DFT results

Crystal & Case & Functional & Remark & Core-level Zr 3d5/2 binding energy (from the vacuum level of the adsorbate-free surface, calibrated to one measured line) [eV] \\
\hline
hydroxylated monoclinic ZrO$_2$($\bar{1}$11) surface (4.5 bridging OH/nm²) & surface Zr atom (bonded to 6 O, and to O of the adsorbate; 1.5 Å below the adsorbate-free surface's top heavy atom) beside intact adsorbed EtCOOH, at a coverage of 0.75/nm² & HSE06 ΔSCF on r2SCAN+rVV10 geometries & its lab check passed, but had no case like this; its calibration, in a metal, may not carry over; at best metastable, as a reacted form is lower; a bond of the surface opens; less sure for a transition metal in a compound & 186.23 \\